Computed values

The C–N complex (C_Si–N_i) in c-elemental silicon (charge +1, Cs symmetry, local vibrational mode: the 4th highest of 5) was studied in r²SCAN, where its angular deviation from ⟨100⟩ of the motion of the carbon atom in the defect equals 18 deg.